First-principles data

| Compound | System | Method | Net spin on the atom (in its Voronoi cell) [electrons] |
|---|---|---|---|
| Si-I | Fe–Ga defect pair (Fe_i–Ga_Si), charge 0, spin 3/2, about C3v symmetry, nucleus: Si with 4 Si at 2.34 to 2.36 Å, 4.79 Å from the atom with the most spin, mean of 3 alike | DD-PBE0 on HSE06 geometries | 0.005 |